compound, case, theory, remark, shortest Cl–Ta_surf bond distance [Å], d_max(Cl–Ta) to the surface [Å], height z (z = 0 at the top heavy atom of the adsorbate-free surface) [Å]
bare Ta(110), "Cl atom (bonded to 3 Ta of the surface) of reacted ClF3 (split into Cl (on Ta) and 3 × F (on Ta)), coverage 0.81 per nm²", r2SCAN+rVV10, other products may be lower, 2.57, 2.59, 1.9